We ran MACE-MPA-0 (machine-learned potential) on GeOTi₂ (R3m, rhombohedral) (remark: doubtful: it relaxed to a cell whose proportions differ from the given one's by over 8%; without LO-TO splitting) and found that its highest zone-center phonon frequency is 341 cm-1.

We ran HSE on orthorhombic CsPbBr3 (Pnma) (+1.6% uniaxial strain along [010]) and found that its calculated band gap is 3.63 eV.